We ran transition-state theory on r2SCAN+rVV10 on the reaction Ru(C6H6)(chd·H)* + H2 → RuH(C6H6)* + chd·H2 on amorphous Si3N4 with 4.3 NH2 and 4.3 NH per nm², carrying the product of N-H* + Ru(C6H6)(chd) → N-Ru(C6H6)(chd·H)* (lateral cell area 1.16 nm², under 10 Pa of gas) (remark: not checked against measurements; a lower path may exist; a spin crossing wasn't calculated; its edge-sharing tetrahedra may be unusually reactive; one patch of a glass that a learned potential made; the precursor's own reaction is doubtful; the slab has a lower form; with estimated vibrations) and found that its log10 of the forward prefactor in s⁻¹ at 250 °C, with the adsorbed state as the initial state is 11.3 and its log10 of the first-order rate constant for reaction of the adsorbed species, in s⁻¹, at 250 °C is 7.1.
When the reaction O-H* + Hf(NMe2)4 → O-Hf(NMe2)3* + HNMe2 (Hf(NMe2)4 = tetrakis(dimethylamido)hafnium) at a full inhibitor layer of butyltrihydroxysilane (bound by Si(nBu)(OH)3 + H* → SiC4H11O2* + H2O; 2.8 per nm²) on a-SiO2 (4.1 OH/nm²) (lateral cell area 1.45 nm², under 10 Pa of gas) is calculated with transition-state theory on r2SCAN+rVV10 (remark: not checked against measurements; an unconfirmed saddle; one patch of a glass that a learned potential made; the slab has a lower form; with estimated vibrations), the log10 of the forward prefactor in s⁻¹ at 250 °C, with the adsorbed state as the initial state is 13.1 and the log10 of the first-order rate constant for reaction of the adsorbed species, in s⁻¹, at 250 °C is 3.2.
When the reaction Mo(CO)6 → Mo(CO)5* + CO at a full inhibitor layer of HCOOH (bound by HCOOH + OH* → CHO2* + H2O; 4.5 per nm²), less one molecule per cell, on a-Al2O3 (7.2 OH/nm²) (lateral cell area 1.11 nm², under 10 Pa of gas) is calculated with transition-state theory on r2SCAN+rVV10 (remark: not checked against measurements; one patch of a glass that a learned potential made; the slab has a lower form; with estimated vibrations), the log10 of the forward prefactor in s⁻¹ at 250 °C, with the adsorbed state as the initial state is 12.8 and the log10 of the first-order rate constant for reaction of the adsorbed species, in s⁻¹, at 250 °C is -1.4.
When the reaction [C5H4N]* + Mo(PhEt)2 → [C5H4N]Mo(PhEt)* + PhEt (Mo(PhEt)2 = bis(ethylbenzene)molybdenum) at a full inhibitor layer of pyridine (bound by pyridine → C5H4N* + ½ H2; 4.7 per nm²), less one molecule per cell, on bare W(110) (1.48 nm² cell, gas at 10 Pa) is calculated with transition-state theory on r2SCAN+rVV10 (remark: not checked against measurements; from a constrained structure, not a true saddle; the top may be a constrained point on the way into the layer; with estimated vibrations), the log10 of the forward prefactor in s⁻¹ at 250 °C, with the adsorbed state as the initial state is 11.6 and the log10 of the first-order rate constant for reaction of the adsorbed species, in s⁻¹, at 250 °C is -11.0.
When the reaction Mo(CO)6 → Mo(CO)5* + CO* at a full inhibitor layer of C6H6 (bound by C6H6 → C6H5* + ½ H2; 2.6 per nm²) on clean Mo(110) (lateral cell area 1.54 nm², under 10 Pa of gas) is calculated with transition-state theory on r2SCAN+rVV10 (remark: not checked against measurements; from a constrained structure, not a true saddle; the inhibitors move aside, over an unknown barrier; the rate leaves out the wait in a deeper state, so may be far too fast; the top may be a constrained point on the way into the layer; with estimated vibrations), the log10 of the forward prefactor in s⁻¹ at 250 °C, with the adsorbed state as the initial state is 10.8 and the log10 of the first-order rate constant for reaction of the adsorbed species, in s⁻¹, at 250 °C is 3.6.
When the reaction HfCp(NMe2)3 → Hf(C5H5)(NMe2)2* + NMe2* (HfCp(NMe2)3 = (cyclopentadienyl)tris(dimethylamido)hafnium) at a full inhibitor layer of 1,3-dimethylimidazol-2-ylidene (bound by IMe → C5H7N2* + ½ H2; 3.8 per nm²), less one molecule per cell, on clean Ru(0001) (lateral cell area 1.57 nm², under 10 Pa of gas) is calculated with transition-state theory on r2SCAN+rVV10 (remark: not checked against measurements; with estimated vibrations), the log10 of the forward prefactor in s⁻¹ at 250 °C, with the adsorbed state as the initial state is 8.4 and the log10 of the first-order rate constant for reaction of the adsorbed species, in s⁻¹, at 250 °C is -17.8.
We ran transition-state theory on r2SCAN+rVV10 on the reaction [C4H9S]* + RuCp2 → C5H5* + [C4H9S]Ru(C5H5) (RuCp2 = bis(cyclopentadienyl)ruthenium) at a full inhibitor layer of butanethiol (bound by BuSH → C4H9S* + ½ H2; 5.6 per nm²) on bare TiN(100) (1.78 nm² cell, gas at 10 Pa) (remark: not checked against measurements; from a constrained structure, not a true saddle; the reference layer relaxed to a lower form; with estimated vibrations) and found that its log10 of the forward prefactor in s⁻¹ at 250 °C, with the adsorbed state as the initial state is 12.8 and its log10 of the first-order rate constant for reaction of the adsorbed species, in s⁻¹, at 250 °C is -54.5.
When the reaction O-[C4H12NSi]* + HfCp2Me2 → O-Hf(C5H5)2Me* + [C4H12NSi]Me (HfCp2Me2 = bis(cyclopentadienyl)dimethylhafnium) at a full inhibitor layer of bis(dimethylamino)dimethylsilane (bound by SiMe2(NMe2)2 + H* → SiC4H12N* + C2H7N; 1.7 per nm²), less one molecule per cell, on a-HfO2 (6.7 OH/nm²) (lateral cell area 1.19 nm², under 10 Pa of gas) is calculated with transition-state theory on r2SCAN+rVV10 (remark: not checked against measurements; an unconfirmed saddle; one patch of a glass that a learned potential made; other bonds change too; with estimated vibrations), the log10 of the forward prefactor in s⁻¹ at 250 °C, with the adsorbed state as the initial state is 10.8 and the log10 of the first-order rate constant for reaction of the adsorbed species, in s⁻¹, at 250 °C is -15.5.
We ran transition-state theory on r2SCAN+rVV10 on the reaction [C4H9O3P]H* + RuCp2 → [C4H9O3P]Ru(C5H5)* + CpH (RuCp2 = bis(cyclopentadienyl)ruthenium) at a full inhibitor layer of butylphosphonic acid (bound by BuPO3H2 → PC4H10O3* + ½ H2; 5.4 per nm²) on bare Cu(111) (1.48 nm² cell, gas at 10 Pa) (remark: not checked against measurements; from a constrained structure, not a true saddle; with estimated vibrations) and found that its log10 of the forward prefactor in s⁻¹ at 250 °C, with the adsorbed state as the initial state is 12.7 and its log10 of the first-order rate constant for reaction of the adsorbed species, in s⁻¹, at 250 °C is -46.4.